| Formula | Symmetry | Case | Theory | Remark | DOS within ~0.4 eV of E_F [states/eV per atom] |
|---|---|---|---|---|---|
| Hf4SiN3 | P63/mmc | - | OFR2 | - | 0.369 |
| Nb5Si3 | Fmmm | Li substituting for Si (site 2 of 3), 1 in 12 | GGA-PBEsol | - | 0.401 |
| Si5C3 | P3m1 | neutral V_Si (site 3 of 5), 32-atom cell | rMS-RPBEl | - | 0.102 |
| RuZr6Si2 | P-62m | - | r2SCAN+SOC | - | 0.953 |
| Co2La2Si | R-3m | neutral V_La, 35-atom cell | GGA-PBEsol | - | 1.050 |
| Mo3Rh5 | Amm2 | neutral Mo vacancy (site 2 of 3), 32-atom cell | HISS | - | 0.494 |
| PtHfGe | P31m | neutral V_Ge (next to 3 Hf and 6 Pt), 27-atom cell | GGA-PBEsol | - | 0.452 |
| TiNbV4 | F-43m | - | vdW-DF3-opt1 | - | 1.619 |
| CaPt3B | P-6m2 | - | DFT-LDA | - | 0.222 |
| Ir4La8Ba | P-1 | neutral N_i, 26-atom cell | BEEF-vdW | - | 0.838 |
| Pt3Al | P4/mbm | Nb substituting for Pt (site 3 of 3), 1 in 24 | r²SCAN | - | 0.418 |
| Ca4Cu3Al | Pmm2 | Li substituting for Cu (site 1 of 3), 1 in 12 | r2SCAN+SOC | - | 0.638 |
| Ba2Mg3AlGe4 | P-4m2 | - | optB88-vdW | - | 0.196 |
| Ga8Pt6Si | R-3 | - | r²SCAN | - | 0.196 |
| GaPd7As2 | I4/mmm | - | r2SCAN-L | - | 0.387 |
| TiTaCo2Al4 | P4mm | Zn substituting for Al (next to 4 Co and 4 Ti), 25% Zn | HSE | - | 0.456 |
| Al2La3 | P4/mbm | Zr_La (6-fold site), 1 in 18 | r²SCAN | - | 1.111 |
| Ga12PtY4 | Im-3m | Al_Ga (9-fold site), 1 in 24 | r²SCAN | - | 0.226 |
| SnIrHf | Pnma | - | r²SCAN | - | 0.440 |
| LaCu3Ge2 | P63/mmc | - | r²SCAN | - | 0.383 |
| Sc6Mg3O | R-3m | neutral Mg_Sc (site 1 of 2), 40-atom cell | HSE | - | 0.895 |
| In2AuPd5 | I4/mmm | neutral V_Au, 32-atom cell | WC | - | 0.579 |
| Al3Pd7 | P-1 | In_Al (10-fold site), 1 in 9 | r²SCAN | - | 0.297 |
| PbSn2HgTe4 | Pmmm | - | GGA-PBEsol | doubtful | 0.294 |